First-principles data

chalcopyrite CdGeAs2 (I-42d), (110) surface, 12.6 Å film by PW91 (remark: doubtful: it includes the strain energy of another functional's geometry) -> surface energy 0.5 J/m2
Al3NPSb (Cm), (010) surface, 3.6 Å film by PET-OMAD-S (machine-learned potential) -> surface energy 0.5 J/m2
hcp Hf(10-10), 16.6 Å slab by MACE-MPA-0 (machine-learned potential) -> surface energy 1.8 J/m2
Hf3Ge2 (P4/mbm), (100) surface, 7.1 Å film by MACE-MPA-0 (machine-learned potential) -> surface energy 2.0 J/m2
tetragonal GeO2(001), 5.8 Å slab by SevenNet-l3i5 (machine-learned potential) -> surface energy 0.9 J/m2
Zr2AlC MAX phase(11-20) (P6_3/mmc, #194), 4.9 Å slab by PET-OMat-S (machine-learned potential) -> surface energy 1.9 J/m2
monoclinic Hf2N2O(100) (C2/m, #12), 17.8 Å slab by optB88-vdW (remark: doubtful: it includes the strain energy of another functional's geometry) -> surface energy 2.0 J/m2
VMoN2 (P-6m2), (11-20) surface, 4.2 Å film by PET-MAD-S 1.6 (machine-learned potential) -> surface energy 3.0 J/m2
MnP-type NiGe(001), 8.6 Å slab by DFT (PBEsol) -> surface energy 1.7 J/m2
tetragonal ZrO2(100), 8.9 Å slab by DFT (PBEsol) -> surface energy 1.5 J/m2 [observed: ZrO2 (tetragonal, P42/nmc): mean surface energy 0.9 J/m² (powder, nanostructure, surface enthalpy, nanocrystalline, area from XRD crystallite size, oxide melt solution calorimetry)]
orthorhombic PtNiSi2(010) (Pmc2_1, #26), 5.8 Å slab by DFT (PBEsol) -> surface energy 2.3 J/m2
PdPtSn8 (C222), (100) surface, 9.6 Å film by DFT (PBE) (remark: doubtful: it includes the strain energy of another functional's geometry) -> surface energy 0.7 J/m2
tetrataenite (NiFe), (110) surface, 10.7 Å slab by EAM (force field) -> surface energy 1.9 J/m2
η2-AlCu(100), 8.9 Å slab by DFT (PBE) -> surface energy 1.3 J/m2
tetragonal PbSrNb2O6(100) (I-42m, #121), 8.6 Å slab by DFT (PBE) -> surface energy 0.9 J/m2
NiAs-type CrSb(11-20), 5.9 Å slab by SevenNet-0 (machine-learned potential) -> surface energy 1.0 J/m2
rock-salt SnTe(110) (Fm-3m, #225), 11.3 Å slab by DFT (LDA) (remark: doubtful: it includes the strain energy of another functional's geometry) -> surface energy 0.5 J/m2
In3NAs2 (Imm2), (100) surface, 6.0 Å film by DFT (PBEsol) -> surface energy 0.6 J/m2
GaAl2P3 (Cc), (010) surface, 17.5 Å film by DFT (PBE) -> surface energy 0.8 J/m2
hexagonal TaMoCN(11-20) (P-6m2, #187), 7.2 Å slab by DFT (PBE) (remark: doubtful: it includes the strain energy of another functional's geometry) -> surface energy 1.2 J/m2
orthorhombic BiSI(010) (Pnma, #62), 6.2 Å slab by DFT (PBEsol) -> surface energy 0.5 J/m2
InGaSb2 (P3m1), (11-20) surface, 9.1 Å film by DFT (r2SCAN) -> surface energy 0.4 J/m2
orthorhombic NaFeF3(110) (Cmcm, #63), 6.0 Å slab by r2SCAN+rVV10 (remark: doubtful: it includes the strain energy of another functional's geometry) -> surface energy 0.6 J/m2
NaMoO2 (R-3m), (11-20) surface, 8.5 Å film by RPBE (remark: doubtful: it includes the strain energy of another functional's geometry) -> surface energy 0.8 J/m2
β-Co(001), 3.5 Å slab by DFT (PBEsol) -> surface energy 2.9 J/m2 [observed: Co (Fm-3m): mean surface energy 2.282 J/m² (high temperature, near melting point)]
MoCrAl (I4mm), (110) surface, 4.3 Å film by MACE-MPA-0 (machine-learned potential) -> surface energy 2.0 J/m2
trigonal Mg2SnS3(10-10) (P-3m1, #164), 16.4 Å slab by DFT (PBEsol) -> surface energy 0.8 J/m2
AlBAsSb (R3m), (11-20) surface, 5.8 Å film by r2SCAN+D3(BJ) (remark: doubtful: it includes the strain energy of another functional's geometry) -> surface energy 1.1 J/m2
W(110), 6.8 Å slab by WC (remark: doubtful: it includes the strain energy of another functional's geometry) -> surface energy 3.6 J/m2 [observed: W (bcc, Im-3m): mean surface energy 2.8 J/m²]
ZrGeO4 (Cmmm), (100) surface, 13.1 Å film by SCAN (remark: doubtful: it includes the strain energy of another functional's geometry) -> surface energy 1.0 J/m2
cubic SnS2(110) (Pa-3, #205), 9.0 Å slab by PW91 (remark: doubtful: it includes the strain energy of another functional's geometry) -> surface energy -0.1 J/m2
tetragonal LaCu2Ge2(100) (I4/mmm, #139), 8.5 Å slab by DFT (PBE) -> surface energy 1.3 J/m2